DFT results

Calculations on the (11-20) surface of HgZn2SeTe2 (space group P3m1) (4.3 Å film) with DFT (PBE) yield an IP of 5.32 eV.
Calculations on the MgS2(11-20) surface (space group R-3m, rhombohedral) (d_slab = 9.8 Å) with DFT (PBEsol) yield a surface energy γ of 0.65 J m⁻².
Calculations on HfS4Sn (space group Imma, orthorhombic) with DFT (PBE) yield a heat of formation of -0.93 eV per atom.
Calculations on the (11-20) surface of rhombohedral Al4C3 (space group R-3m) (8.3 Å film) with r2SCAN+D4 yield an electron affinity χ of 3.69 eV.
With PW91, we obtain for the (11-20) surface of CdHgS2 (space group P3m1) (6.2 Å film) an electron affinity χ of 4.24 eV.
Calculations on C2CaO6Zn (space group R-3, rhombohedral) with DFT (PBEsol) yield an average ε_∞ of 3.111, a directionally averaged long-wavelength refractive index of 1.764 and a birefringence Δn (n_e − n_o) of -0.226. Measurements on it find a refractive index of 1.55 (minrecordite, at 589 nm, along c).
Calculations on In substituting for Zn in MgCdZnO3 (space group Cm) (1 in 6) with DFT (PBE) (remark: doubtful: it includes the strain energy of another functional's geometry) yield a substitution energy E_sub of 0.24 eV.
With DFT (PBE), we obtain for LiNO2 (space group Imm2, orthorhombic) a unit cell dimension a of 3.288 angstrom, a cell parameter along the b axis of 5.144 angstrom, a lattice parameter c of 5.059 angstrom, a density of 2.055 g cm⁻³, an average nearest-neighbor distance of 1.521 angstrom and a mean interatomic distance between lithium and its 7 nearest neighbouring atoms of 2.294 angstrom.
With DFT (PBEsol), we obtain for a neutral Li vacancy in LiNO3 (space group R-3c, rhombohedral) (simulation box of 40 atoms) a total magnetization of the cell of 0.999 μB and a maximum spin magnetic moment on a single atom of 0.052 μB.
Calculations on the (110) surface of zinc-blende CdSe (space group F-43m) (12.9 Å film) with DFT (PBEsol) yield a surface energy γ of 0.34 J m⁻².
Calculations on Al3Cd2GaSe8 (space group C2, monoclinic) with r2SCAN meta-GGA yield a hole conductivity effective mass (directional harmonic mean) of 0.474 m0 and a CdGa2Se4–CdAl2Se4 mixing energy (I-4 endmembers as reference) of 0.513 meV/atom.
With r2SCAN meta-GGA, we obtain for the As2Ti(010) surface (space group Pnnm, orthorhombic) (d_slab = 16.4 Å) (remark: doubtful: it includes the strain energy of another functional's geometry) a surface energy γ of 0.96 J m⁻².
With DFT (PBEsol), we obtain for the zinc blende GaSb(110) surface (d_slab = 4.3 Å) an IP of 4.82 eV. In experiments on it, the ionisation energy is 4.76 eV (single crystal, (110) face, photoelectric threshold).
With optB88-vdW, we obtain for the (010) surface of HfTiVN3 (space group Imm2) (8.7 Å film) a density of states within about 0.2 eV of the Fermi energy of 0.568 states/eV per atom and a spin polarisation near the Fermi level of 11.81 %.
Calculations on hexagonal Ni2P with DFT-LDA (remark: doubtful: it includes the strain energy of another functional's geometry) yield a heat of formation of -0.54 eV per atom. When it is measured, the formation enthalpy is -44 kcal/mol, or -0.636 eV/atom (298 K).
Calculations on the fluorite-type NiSi2(110) surface (d_slab = 3.8 Å) with DFT-LDA yield a vacuum work function of 4.67 eV. In experiments on NiSi2 (Fm-3m), the work function is 5.03 eV.
Calculations on Ag7Au2In3 (space group Amm2, orthorhombic) with DFT (PBE) yield a density of states within about 0.4 eV of the Fermi energy of 0.252 states/eV per atom.
Calculations on the (0001) surface plane of lonsdaleite (C) (8.3 Å film with H-terminated surfaces) with PBE+D3 (remark: doubtful) yield a calculated band gap E_g of 4.13 eV. Experiment gives C (diamond, Fd-3m) a band gap of 5.45 eV (undoped).
With SCAN, we obtain for FeO3Sb (space group R3m, rhombohedral) a maximum spin magnetic moment on a single atom of 3.990 μB.
With PET-MAD-S 1.6 (machine-learned potential), we obtain for Se5Te (space group C2, monoclinic) a Voigt–Reuss–Hill shear modulus of 5.94 GPa, a polycrystalline Young's modulus (Hill) of 14.83 GPa, a highest Γ-point phonon frequency of the simulation cell of 228.3 cm⁻¹, a Hill-averaged Poisson ratio of 0.248, a polycrystalline longitudinal sound velocity of 1.951 km/s and a v_t (polycrystal) of 1.130 km/s.
Calculations on a neutral Bi vacancy in BiIn2Sb (space group R3m, rhombohedral) (+0.8% biaxial strain in the (0001) plane (cubic {111}), 28-atom supercell) with DFT (PBEsol) yield an average nearest-neighbor outward relaxation at the defect site of -0.354 angstrom and a max. displacement of host atoms of 0.685 angstrom.
Calculations on Ag2AlGaSe4 (space group I-4) with r2SCAN meta-GGA yield a cell volume per atom of 24.8 Å³ per atom.
Calculations on the B2FeNi(010) surface (space group Amm2, orthorhombic) (d_slab = 5.7 Å) with DFT (PBEsol) yield a density of states within about 0.2 eV of the Fermi energy of 0.532 states/eV per atom, a spin polarisation near the Fermi level of -23.79 % and a maximum spin magnetic moment on a single atom of 1.907 μB.
With DFT (PBE), we obtain for a nanosheet of BrGe2P a unit cell dimension a of 3.776 angstrom, a cell parameter along the b axis of 4.618 angstrom and a z_max − z_min of the atomic positions of 8.653 angstrom.
With AM05, we obtain for the Al2As5GaIn2(11-20) surface (space group R3m, rhombohedral) (d_slab = 8.3 Å) a calculated band gap E_g of 1.16 eV.
With DFT (PBEsol), we obtain for a neutral As vacancy in AsS2Sb2 (space group C2/m, monoclinic) (30-atom cell, chemical potentials of the pure elements) a formation enthalpy of 1.37 eV.
With DFT (PBEsol), we obtain for neutral Li at an interstitial site in Pb2SSe (space group R-3m, rhombohedral) (simulation box of 28 atoms) a max. displacement of host atoms of 0.286 angstrom.
Calculations on CNV2 (space group P4/mmm, tetragonal) with r2SCAN meta-GGA yield a density of states within about 0.4 eV of the Fermi energy of 0.659 states/eV per atom.
Calculations on the Si2TiW(100) surface (space group Imm2, orthorhombic) (d_slab = 9.3 Å) with DFT (PBEsol) yield an average nearest-neighbor distance of 2.512 angstrom, a z_max − z_min of the slab's atomic positions of 7.577 angstrom and a minimum distance between any two atoms of 2.449 angstrom.
With DFT (PBEsol), we obtain for Sc2Al3Ga (space group R-3m) a calculated band gap E_g of 0.00 eV.
Calculations on Fe7Co5Ni2 (space group Cmmm) with DFT (PBE) yield a total magnetic moment per atom of 2.11 μB per atom.
Calculations on Ag2Na2SSe (space group P4mm, tetragonal) with PET-OMAD-S (machine-learned potential) yield a cell volume per atom of 20.2 Å³ per atom.